First-principles data

4H-SiC, $\mathrm{Li_{C}}$ center, polytype 4H, site C(k), defect charge +1, Li off-site after relaxation, similar to interstitial + adjacent vacancy, free-carrier scattering excluded, 1E20 defects/cm3 | r2SCAN + T-matrix and Boltzmann transport (remark: this method missed its lab check on dopants that give free carriers; the defect's scattering is probably a little low) | lattice thermal conductivity perpendicular to the c axis at 300 K 145 W/(m·K) | lattice contribution to the thermal conductivity in the c direction at 300 K 132 W/(m·K)
monoclinic Ga$_{2}$O$_{3}$, $\mathrm{Si_{i}}$ center, charge state +4, free-carrier scattering neglected, defect concentration 1 × 10²⁰ cm⁻³, directionally averaged | PBEsol (partly with r2SCAN force constants) + T-matrix and Boltzmann transport (remark: the same calculation in r2SCAN missed its lab check on dopants that give free carriers; the defect's scattering is probably a little low; rough, as a distortion around the defect is nearly unstable) | lattice thermal conductivity at 300 K with defect scattering from force-constant changes only (defect mass neglected) 8.58 W/(m·K)